crystal & space group & system & functional & remark & result \\
\hline
Cr3IrN & Pm-3m & - & r2SCAN & doubtful & shear modulus (Hill average) 96.65 GPa; Young's modulus (Hill average) 245.4 GPa; elastic constant C11 289.3 GPa; elastic constant C12 121.4 GPa; elastic constant C44 106.2 GPa; Poisson's ratio (Hill average) 0.270 \\
TaW2Mo13 & P4/mmm & - & PBEsol & - & shear modulus (Hill average) 129.2 GPa; Young's modulus (Hill average) 336.5 GPa; elastic constant C11 492.6 GPa; elastic constant C12 179.3 GPa; elastic constant C13 178.2 GPa; elastic constant C33 493.4 GPa \\
LiFeHfSnO6 & R3 & - & PET-OMat-S (machine-learned potential) & not the ground state & shear modulus (Hill average) 66.00 GPa; Young's modulus (Hill average) 169.8 GPa; elastic constant C11 240.9 GPa; elastic constant C12 103.1 GPa; elastic constant C13 73.64 GPa; elastic constant C33 213.7 GPa \\
ZrNbW & Imma & - & PET-OMAD-S (machine-learned potential) & - & shear modulus (Hill average) 41.38 GPa; Young's modulus (Hill average) 114.6 GPa; Poisson's ratio (Hill average) 0.385; longitudinal speed of sound in a polycrystal 4.517 km/s; transverse speed of sound in a polycrystal 1.957 km/s; elastic Debye temperature 247.3 K \\
TiTaCo6 & Fm-3m & - & PET-OMat-S (machine-learned potential) & - & shear modulus (Hill average) 105.1 GPa; Young's modulus (Hill average) 270.1 GPa; elastic constant C11 285.9 GPa; elastic constant C12 171.7 GPa; elastic constant C44 157.9 GPa; Poisson's ratio (Hill average) 0.285 \\
Cd3Be2S5 & Imm2 & on the lattice of Cd3Be2Se5 & PET-OMat-S (machine-learned potential) & - & shear modulus (Hill average) 20.84 GPa; Young's modulus (Hill average) 50.90 GPa; Poisson's ratio (Hill average) 0.221; longitudinal speed of sound in a polycrystal 4.052 km/s; transverse speed of sound in a polycrystal 2.425 km/s; elastic Debye temperature 276.4 K \\
InGaAlTe4 & P-4 & P-4-type order, 67% pairs of dissimilar atoms & MACE-MPA-0 (machine-learned potential) & doubtful & shear modulus (Hill average) 9.55 GPa; Young's modulus (Hill average) 24.74 GPa; highest zone-centre vibration of the computed cell 276.5 cm⁻¹; Poisson's ratio (Hill average) 0.296; longitudinal speed of sound in a polycrystal 2.550 km/s; transverse speed of sound in a polycrystal 1.373 km/s \\
Ag2Zn2AlGaTe6 & P1 & - & PBEsol & - & shear modulus (Hill average) 19.24 GPa; Young's modulus (Hill average) 51.06 GPa; Poisson's ratio (Hill average) 0.327; longitudinal speed of sound in a polycrystal 3.618 km/s; transverse speed of sound in a polycrystal 1.834 km/s \\
Fe3ZnCd2 & P4/mmm & - & SevenNet-l3i5 (machine-learned potential) & - & shear modulus (Hill average) 39.84 GPa; Young's modulus (Hill average) 107.6 GPa; elastic constant C11 182.8 GPa; elastic constant C12 72.37 GPa; elastic constant C13 108.0 GPa; elastic constant C33 139.2 GPa \\
Mg4Pd3Zn & R-3m & - & PET-MAD-S 1.6 (machine-learned potential) & - & shear modulus (Hill average) 28.10 GPa; Young's modulus (Hill average) 75.61 GPa; elastic constant C11 143.4 GPa; elastic constant C12 61.02 GPa; elastic constant C13 40.77 GPa; elastic constant C33 161.5 GPa \\
BaIrRh2In4 & R-3m & - & PET-OMAD-S (machine-learned potential) & - & shear modulus (Hill average) 37.75 GPa; Young's modulus (Hill average) 96.15 GPa; elastic constant C11 165.5 GPa; elastic constant C12 69.28 GPa; elastic constant C13 37.67 GPa; elastic constant C33 77.09 GPa \\
Ba2AsBr & R-3m & - & PBEsol & - & shear modulus (Hill average) 15.80 GPa; Young's modulus (Hill average) 39.92 GPa; elastic constant C11 53.81 GPa; elastic constant C12 17.36 GPa; elastic constant C13 19.54 GPa \\
CuCd2ScTe4 & Aem2 & - & PET-OMAD-S (machine-learned potential) & - & shear modulus (Hill average) 11.06 GPa; Young's modulus (Hill average) 30.70 GPa; highest zone-centre vibration of the computed cell 247.9 cm⁻¹; energy relative to the I-42m order 3.235 meV/atom; Poisson's ratio (Hill average) 0.388; longitudinal speed of sound in a polycrystal 3.313 km/s \\
Ni2In & Pnma & - & PET-OMat-S (machine-learned potential) & - & shear modulus (Hill average) 47.86 GPa; Young's modulus (Hill average) 128.8 GPa; Poisson's ratio (Hill average) 0.346; longitudinal speed of sound in a polycrystal 4.680 km/s; transverse speed of sound in a polycrystal 2.273 km/s; elastic Debye temperature 316.5 K \\
MoZn6 & Fm-3m & - & PET-OMat-S (machine-learned potential) & - & shear modulus (Hill average) 53.48 GPa; Young's modulus (Hill average) 133.9 GPa; elastic constant C11 140.5 GPa; elastic constant C12 64.37 GPa; elastic constant C44 67.15 GPa; Poisson's ratio (Hill average) 0.251 \\
CoPdAu2Sn4 & C2/m & - & SevenNet-l3i5 (machine-learned potential) & - & shear modulus (Hill average) 19.92 GPa; Young's modulus (Hill average) 55.63 GPa; Poisson's ratio (Hill average) 0.397; longitudinal speed of sound in a polycrystal 3.380 km/s; transverse speed of sound in a polycrystal 1.399 km/s; elastic Debye temperature 170.6 K \\
Rb2ReF6 & P-3m1 & on the lattice of K2ReF6 & PBEsol & - & shear modulus (Hill average) 21.13 GPa; Young's modulus (Hill average) 55.37 GPa; elastic constant C11 76.39 GPa; elastic constant C12 36.08 GPa; elastic constant C13 36.54 GPa; elastic constant C33 67.22 GPa \\
Sr3CuMoO6 & C2/c & - & PET-OMat-S (machine-learned potential) & - & shear modulus (Hill average) 39.98 GPa; Young's modulus (Hill average) 100.9 GPa; Poisson's ratio (Hill average) 0.261; longitudinal speed of sound in a polycrystal 4.878 km/s; transverse speed of sound in a polycrystal 2.772 km/s; elastic Debye temperature 371.7 K \\
LiMgLa2Co2Si4 & C222 & - & PET-OMat-S (machine-learned potential) & - & shear modulus (Hill average) 53.25 GPa; Young's modulus (Hill average) 133.5 GPa; Poisson's ratio (Hill average) 0.254; longitudinal speed of sound in a polycrystal 5.653 km/s; transverse speed of sound in a polycrystal 3.247 km/s; elastic Debye temperature 411.8 K \\
Sn7S2SeTe4 & R3m & - & SevenNet-l3i5 (machine-learned potential) & - & shear modulus (Hill average) 10.85 GPa; Young's modulus (Hill average) 29.39 GPa; elastic constant C11 64.46 GPa; elastic constant C12 25.67 GPa; elastic constant C13 25.74 GPa; elastic constant C33 35.00 GPa \\
Ti4InGaC2 & R-3m & - & PET-MAD-S 1.6 (machine-learned potential) & - & shear modulus (Hill average) 95.86 GPa; Young's modulus (Hill average) 232.1 GPa; elastic constant C11 277.3 GPa; elastic constant C12 73.66 GPa; elastic constant C13 60.59 GPa; elastic constant C33 259.1 GPa \\
BaSrCa2Bi2O & I4mm & - & MACE-MPA-0+D3(BJ) (machine-learned potential) & - & shear modulus (Hill average) 29.55 GPa; Young's modulus (Hill average) 72.48 GPa; elastic constant C11 81.36 GPa; elastic constant C12 32.80 GPa; elastic constant C13 21.86 GPa; elastic constant C33 82.17 GPa \\
Fr2HfCl6 & P-3m1 & - & PET-MAD-S 1.6 (machine-learned potential) & - & shear modulus (Hill average) 6.81 GPa; Young's modulus (Hill average) 17.49 GPa; elastic constant C11 28.68 GPa; elastic constant C12 10.46 GPa; elastic constant C13 6.19 GPa; elastic constant C33 20.98 GPa \\
Hg4SSe2Te & P-4m2 & - & PBEsol & - & shear modulus (Hill average) 14.15 GPa; Young's modulus (Hill average) 38.83 GPa; elastic constant C11 76.28 GPa; elastic constant C12 31.79 GPa; elastic constant C13 45.02 GPa; elastic constant C33 58.94 GPa \\
NaRb2Ag3BiSb & R3m & - & PET-OMat-S (machine-learned potential) & - & shear modulus (Hill average) 2.51 GPa; Young's modulus (Hill average) 6.81 GPa; elastic constant C11 14.88 GPa; elastic constant C12 5.39 GPa; elastic constant C13 3.84 GPa; elastic constant C33 14.97 GPa \\
IrCo2Ni2Al5 & R3m & - & PET-OMat-S (machine-learned potential) & - & shear modulus (Hill average) 57.64 GPa; Young's modulus (Hill average) 155.4 GPa; elastic constant C11 295.1 GPa; elastic constant C12 122.1 GPa; elastic constant C13 91.05 GPa; elastic constant C33 333.5 GPa \\
silver aluminium oxide & R-3m & in the unit cell of AgGaO2 & PBEsol & - & shear modulus (Hill average) 60.03 GPa; Young's modulus (Hill average) 153.6 GPa; elastic constant C11 213.0 GPa; elastic constant C12 53.99 GPa; elastic constant C13 41.09 GPa \\
Mn3Fe2Co2 & Fmmm & - & PET-OMat-S (machine-learned potential) & - & shear modulus (Hill average) 65.71 GPa; Young's modulus (Hill average) 175.6 GPa; Poisson's ratio (Hill average) 0.336; longitudinal speed of sound in a polycrystal 5.667 km/s; transverse speed of sound in a polycrystal 2.814 km/s; elastic Debye temperature 419.3 K \\
NbTaSi3C5 & P3m1 & - & SevenNet-l3i5 (machine-learned potential) & - & shear modulus (Hill average) 70.99 GPa; Young's modulus (Hill average) 189.7 GPa; elastic constant C11 313.0 GPa; elastic constant C12 127.7 GPa; elastic constant C13 128.7 GPa; elastic constant C33 339.8 GPa \\
Pd4Cu5 & Immm & - & MACE-MPA-0 (machine-learned potential) & - & shear modulus (Hill average) 49.09 GPa; Young's modulus (Hill average) 132.2 GPa; Poisson's ratio (Hill average) 0.347; longitudinal speed of sound in a polycrystal 4.559 km/s; transverse speed of sound in a polycrystal 2.209 km/s; elastic Debye temperature 309.4 K \\
TaRhAuZn & I-4m2 & - & PET-OMat-S (machine-learned potential) & - & shear modulus (Hill average) 40.57 GPa; Young's modulus (Hill average) 112.8 GPa; elastic constant C11 186.7 GPa; elastic constant C12 163.0 GPa; elastic constant C13 148.5 GPa; elastic constant C33 277.9 GPa \\
Nb3MnO6 & P6322 & - & MACE-MPA-0 (machine-learned potential) & - & shear modulus (Hill average) 51.65 GPa; Young's modulus (Hill average) 136.3 GPa; elastic constant C11 370.1 GPa; elastic constant C12 153.9 GPa; elastic constant C13 9.38 GPa; elastic constant C33 179.6 GPa \\